Simulation summary

We ran r²SCAN ΔSCF on a complex of a substitutional S impurity at the C site and a substitutional S impurity at the C site in 4H-SiC (space group P6_3mc, No. 186) (4H polytype, charge 0, on the C site with 4 Si at 1.89 Å and the C site with 4 Si at 1.88 to 1.90 Å, atom: Si with 2 C at 1.81 Å, 2 S at 2.12 to 2.54 Å and 2 Si at 2.43 to 2.44 Å, 2.1 Å from the defect) (remark: such values missed their lab check; the frozen core may make Si's shifts 10 to 20% too large) and found that its core-level Si 2p binding-energy shift (relative to the same site in the perfect crystal) is -0.79 eV, its core-level Si 2p binding-energy shift (relative to the mean over Si's sites in the perfect crystal) is -0.77 eV, its initial-state part of the Si 2p shift (relative to the same site in the perfect crystal) is -0.30 eV and its final-state (screening) part of the Si 2p shift (relative to the same site in the perfect crystal) is -0.49 eV.